Computed values

Within ωB97M-V//ωB97X-D3(BJ), gaseous RuMeF3 (name: trifluoro(methyl)ruthenium) (remark: not checked against measurements; a ground state's spin is unsure) is found to have a first vertical ionization energy of 10.31 eV, a vertical electron affinity of 2.24 eV and an adiabatic electron affinity (AEA) of 3.17 eV.
Within ωB97M-V//ωB97X-D3(BJ), gaseous Ru(PhEt)(C4H6) (name: (butadiene)(ethylbenzene)ruthenium) (remark: not checked against measurements) is found to have a first vertical ionization energy of 6.74 eV and an IE_ad of 6.14 eV.
gaseous SiF2(OSiH3) (name: difluoro(siloxo)silicon) was studied in PBE0-D3(BJ)//ωB97X-D3(BJ) (remark: not checked against measurements), where its first vertical ionization energy equals 9.65 eV, its IE_ad equals 7.97 eV, its vertical electron affinity equals 1.26 eV, its adiabatic electron affinity (AEA) equals 2.12 eV and its VDE of the anion equals 3.14 eV.
Within r2SCAN-D4//ωB97X-D3(BJ), gaseous Rh(CO)2(NO) (name: dicarbonyl(nitrosyl)rhodium) (remark: not checked against measurements) is found to have a first vertical ionization energy of 8.90 eV, an IE_ad of 8.43 eV, a vertical electron affinity of 1.75 eV, an adiabatic electron affinity (AEA) of 2.10 eV and a VDE of the anion of 2.27 eV.
Within ωB97M-V//ωB97X-D3(BJ), gaseous LaCl3(OMe2) (name: trichloro(dimethyl ether)lanthanum) (remark: not checked against measurements) is found to have a first vertical ionization energy of 10.76 eV, an IE_ad of 9.59 eV, an adiabatic electron affinity (AEA) of 0.54 eV and a VDE of the anion of 1.08 eV.
Within ωB97M-V//ωB97X-D3(BJ), gaseous IrOCl (name: chlorooxoiridium) (remark: not checked against measurements) is found to have a first vertical ionization energy of 10.15 eV, an IE_ad of 10.07 eV and a vertical electron affinity of 2.42 eV.
gaseous GeMe2(OMe) (name: methoxodimethylgermanium) was studied in r2SCAN-D4//ωB97X-D3(BJ) (remark: not checked against measurements), where its first vertical ionization energy equals 7.41 eV, its IE_ad equals 6.40 eV, its vertical electron affinity equals 0.68 eV, its adiabatic electron affinity (AEA) equals 1.45 eV and its VDE of the anion equals 1.91 eV.
gaseous InH3(py) (name: trihydrido(pyridine)indium) was studied in PBE0-D3(BJ)//ωB97X-D3(BJ) (remark: not checked against measurements), where its first vertical ionization energy equals 9.02 eV, its AIE (cation is a loosely bound fragment complex) equals 7.21 eV, its vertical electron affinity equals 0.23 eV, its adiabatic electron affinity (AEA) equals 0.65 eV and its VDE of the anion equals 0.92 eV.
gaseous SiMe2Br2 (name: dibromodimethylsilane) was studied in r2SCAN-D4//ωB97X-D3(BJ) (remark: not checked against measurements; an electronic state is unsure), where its first vertical ionization energy equals 9.72 eV.
gaseous MoH2F (name: fluorodihydridomolybdenum) was studied in CCSD(T)//ωB97X-D3(BJ) (remark: not checked against measurements), where its first vertical ionization energy equals 9.10 eV, its adiabatic ionization energy (rearranged cation) equals 8.16 eV, its vertical electron affinity equals 0.73 eV, its adiabatic electron affinity (AEA) equals 1.51 eV and its VDE of the anion equals 2.15 eV.
Within ωB97M-V//ωB97X-D3(BJ), gaseous SeCl(OEt) (name: chloro(ethoxo)selenium) (remark: not checked against measurements) is found to have a first vertical ionization energy of 8.91 eV, an IE_ad of 8.56 eV, a vertical electron affinity of 0.05 eV, an adiabatic electron affinity (AEA) of 1.68 eV and a VDE of the anion of 3.57 eV.
gaseous TaCl5(CO) (name: carbonylpentachlorotantalum) was studied in PBE0-D3(BJ)//ωB97X-D3(BJ) (remark: not checked against measurements), where its first vertical ionization energy equals 10.48 eV, its IE_ad equals 9.92 eV, its vertical electron affinity equals 2.27 eV, its adiabatic electron affinity (AEA) equals 2.86 eV and its VDE of the anion equals 3.32 eV.
Within r2SCAN-D4//ωB97X-D3(BJ), gaseous AsCl2 (name: arsenic dichloride) (remark: not checked against measurements) is found to have a first vertical ionization energy of 8.75 eV, an IE_ad of 8.66 eV and a vertical electron affinity of 1.38 eV.
gaseous SiH(OH)3 (name: trihydroxysilane) was studied in r2SCAN-D4//ωB97X-D3(BJ) (remark: not checked against measurements), where its first vertical ionization energy equals 11.07 eV and its IE_ad equals 10.33 eV.
gaseous ZnEt(NMe2) (name: (dimethylamido)(ethyl)zinc) was studied in PBE0-D3(BJ)//ωB97X-D3(BJ) (remark: not checked against measurements), where its first vertical ionization energy equals 7.34 eV.
Within r2SCAN-D4//ωB97X-D3(BJ), gaseous B(OH) (name: hydroxoboron) (remark: not checked against measurements) is found to have a first vertical ionization energy of 9.57 eV and an IE_ad of 9.35 eV.
Within r2SCAN-D4//ωB97X-D3(BJ), gaseous SiCpH (name: (cyclopentadienyl)hydridosilicon) (remark: not checked against measurements) is found to have a first vertical ionization energy of 8.09 eV, an IE_ad of 7.23 eV, a vertical electron affinity of 0.32 eV, an EA (adiabatic, to the rearranged anion) of 0.70 eV and a vertical detachment energy (VDE) of the structurally rearranged anion of 1.35 eV.
Within B2GP-PLYP-D3(BJ)//ωB97X-D3(BJ), gaseous Co(CO)(NO)(NCMe) (name: (acetonitrile)(carbonyl)(nitrosyl)cobalt) (remark: not checked against measurements; an electronic state is unsure) is found to have a first vertical ionization energy of 7.25 eV and an IE_ad of 7.11 eV.
Within PBE0-D3(BJ)//ωB97X-D3(BJ), gaseous GaMe3(CO) (name: carbonyltrimethylgallium) (remark: not checked against measurements) is found to have a first vertical ionization energy of 9.12 eV, an IE_ad of 8.21 eV, an adiabatic electron affinity (AEA) of 0.56 eV and a VDE of the anion of 1.48 eV.
gaseous SnMe3(NHtBu) (name: (tert-butylamido)trimethyltin) was studied in ωB97M-V//ωB97X-D3(BJ) (remark: not checked against measurements), where its first vertical ionization energy equals 7.92 eV and its IE_ad equals 7.33 eV.
gaseous GaMe3(OMe2) (name: (dimethyl ether)trimethylgallium) was studied in r2SCAN-D4//ωB97X-D3(BJ) (remark: not checked against measurements), where its first vertical ionization energy equals 8.47 eV and its IE_ad equals 7.55 eV.
gaseous TaH2F (name: fluorodihydridotantalum) was studied in B2GP-PLYP-D3(BJ)//ωB97X-D3(BJ) (remark: not checked against measurements), where its first vertical ionization energy equals 8.14 eV and its IE_ad equals 7.87 eV.
Within r2SCAN-D4//ωB97X-D3(BJ), gaseous Ni(OAc)2 (name: bis(acetato)nickel) (remark: not checked against measurements; a ground state's spin is unsure) is found to have a first vertical ionization energy of 9.31 eV, an IE_ad of 8.24 eV, a vertical electron affinity of 0.66 eV and an adiabatic electron affinity (AEA) of 1.41 eV.
Within r2SCAN-D4//ωB97X-D3(BJ), gaseous iPrOH (name: isopropanol) (remark: this method's mean absolute error is over its lab check's limit) is found to have a first vertical ionization energy of 10.03 eV.
Within ωB97M-V//ωB97X-D3(BJ), gaseous SiCpCl2 (name: dichloro(cyclopentadienyl)silicon) (remark: not checked against measurements) is found to have a first vertical ionization energy of 8.28 eV, an IE_ad of 6.36 eV, a vertical electron affinity of 1.64 eV, an adiabatic electron affinity (AEA) of 2.75 eV and a VDE of the anion of 3.49 eV.
Within CCSD(T)//ωB97X-D3(BJ), gaseous SiBr(OMe)2 (name: bromodimethoxosilicon) (remark: not checked against measurements) is found to have a first vertical ionization energy of 8.02 eV, an IE_ad of 6.58 eV, a vertical electron affinity of 1.14 eV, an adiabatic electron affinity (AEA) of 2.22 eV and a VDE of the anion of 3.15 eV.
gaseous TeH(iPr) (name: hydrido(isopropyl)tellurium) was studied in ωB97M-V//ωB97X-D3(BJ) (remark: not checked against measurements), where its first vertical ionization energy equals 8.13 eV, its IE_ad equals 8.08 eV and its AEA to a weakly bound anionic complex of fragments equals 0.14 eV.
gaseous Zn(Me-amd)2 (name: bis(N,N'-dimethylacetamidinato)zinc) was studied in r2SCAN-D4//ωB97X-D3(BJ) (remark: not checked against measurements), where its first vertical ionization energy equals 6.56 eV and its IE_ad equals 6.59 eV.
gaseous MeOH (name: methanol) was studied in r2SCAN-D4//ωB97X-D3(BJ) (remark: this method's mean absolute error is over its lab check's limit), where its first vertical ionization energy equals 10.71 eV.
gaseous GaF3(NHMe2) (name: (dimethylamine)trifluorogallium) was studied in ωB97M-V//ωB97X-D3(BJ) (remark: not checked against measurements), where its first vertical ionization energy equals 11.99 eV, its AIE (cation is a loosely bound fragment complex) equals 9.56 eV, its AEA to a weakly bound anionic complex of fragments equals 0.40 eV and its VDE of the anion (dissociated into weakly bound fragments) equals 3.60 eV.
Within ωB97M-V//ωB97X-D3(BJ), gaseous SnF(NH2)2 (name: diamidofluorotin) (remark: not checked against measurements) is found to have a first vertical ionization energy of 8.47 eV, an IE_ad of 7.56 eV, a vertical electron affinity of 1.89 eV, an adiabatic electron affinity (AEA) of 2.59 eV and a VDE of the anion of 3.20 eV.
Within CCSD(T)//ωB97X-D3(BJ), gaseous LiMe (name: methyllithium) (remark: not checked against measurements) is found to have a first vertical ionization energy of 7.48 eV, an IE_ad of 6.80 eV and a vertical electron affinity of 0.30 eV.